DFT results

InGa4AlSb6 in Cm, neutral Ga vacancy (site 2 of 2), 36-atom cell by r2SCAN => average displacement of first-nearest-neighbor atoms away from the defect site -0.258 Å, greatest distance moved by any host atom 0.286 Å